Computed values

Calculations on a C atom (in C9H24HfN3; bonded to 3 H and N; one of 3 alike) of the adsorbed product of the step O-H* + Hf(NEtMe)4 → O-Hf(NEtMe)3* + HNEtMe on Si(100)-(2×1) with one OH and one H coadsorbed on each dimer in a non-alternating arrangement along the row (adsorption density 0.85 nm⁻²) with r2SCAN+rVV10 (remark: the product may have lower forms) yield a shortest C–H bond of 1.09 Å, a distance from C to its farthest bonded H neighbor of 1.10 Å, a bonded C–N distance of 1.45 Å and a height along the surface normal, measured from the adsorbate-free slab's topmost heavy atom of 4.3 Å.
With r2SCAN+rVV10, we obtain for a C atom (in C6H18HfN3; bonded to 3 H and N; one of 6 alike) of the adsorbed product of the step Hf(NMe2)4 → Hf(NMe2)3* + NMe2* on clean rutile TiO2(110) (adsorption density 0.87 nm⁻²) (remark: the product may have lower forms) a shortest C–H bond of 1.08 Å, a distance from C to its farthest bonded H neighbor of 1.10 Å, a bonded C–N distance of 1.48 Å and a height along the surface normal, measured from the adsorbate-free slab's topmost heavy atom of 1.8 Å.
With r2SCAN+rVV10, we obtain for a C atom (bonded to 3 H and N; one of 8 alike) of intact adsorbed Ti(NMe2)4 on bare Ru(0001) (coverage 0.99 per nm²) a shortest C–H bond of 1.09 Å, a distance from C to its farthest bonded H neighbor of 1.11 Å, a bonded C–N distance of 1.47 Å and a height along the surface normal, measured from the adsorbate-free slab's topmost heavy atom of 2.8 Å.
Calculations on a C atom (in CH3; bonded to 3 H, and to 2 Ru of the surface) of reacted GaMe3 (split into CH3Ga (on Ru), CH3 (on Ru) and CH3 (on Al and Ru)) on bare RuAl (110) substrate (adsorption density 1.00 nm⁻²) with r2SCAN+rVV10 (remark: other products may be lower) yield a shortest C–H bond of 1.09 Å, a distance from C to its farthest bonded H neighbor of 1.18 Å, a closest C–Ru contact distance to the surface of 2.21 Å, a longest C–Ru bond length to the surface of 2.35 Å and a height along the surface normal, measured from the adsorbate-free slab's topmost heavy atom of 1.9 Å.